interstitial O near the interface of amorphous HfO2 on amorphous SiO2 (1.3 Å into the amorphous HfO2 from interface 1, bonded to 3 Hf at charge +1, bonded to 1 Hf + 1 Si at charge -2) was studied in HSE06 (remark: one site in one model; includes a wider rearrangement of the stack; the defect moves or rebonds away from this site; not converged with the cell's size; its depth differs with its charge; this method missed its lab check), where its (0/-2) charge transition level above the a-HfO2 VBM equals 1.56 eV, its EC − Et (0/-2, a-HfO2) equals 3.99 eV, its (0/-2) charge transition level above the a-SiO2 VBM equals 2.37 eV and its EC − Et (0/-2, a-SiO2) equals 5.10 eV.